compound & system & method & remark & σ$_{surf}$ along the 5.04 Å cell vector (tension-positive convention) [N/m] & surface stress ⊥ 5.04 Å cell edge (+ tensile, − compressive) [N/m] & surface shear stress magnitude along the 5.04 Å cell vector [N/m] \\
\hline
polar o-phase (Pca21) Hf$_{0.5}$Zr$_{0.5}$O$_2$ (001) film with 6 layers of metal ions and vacuum on both sides & polar axis c, Hf and Zr in alternate planes, with 1 × (O replaced by N on the positive face and O replaced by F on the negative face) per 26 Å² cell & r2SCAN+rVV10 & not checked against measurements & -0.35 & -1.35 & 0.32 \\
a free-standing (010) film of 6 cation layers cut from antipolar orthorhombic (Pbca) HfO2 & indexed on a 10.0 × 5.2 × 5.0 Å cell, with 2 H2O taken up on each face per 50 Å² cell & r2SCAN+rVV10 & not checked against measurements & -0.11 & -1.15 & 0.00 \\